DFT-PBEsol predicts that the (110) face of Ta-W-Mo compound TaW2Mo (space group P4mm) (4.5 Å slab) has a DOS near E_F (about ±0.2 eV) of 1.183 states/eV per atom.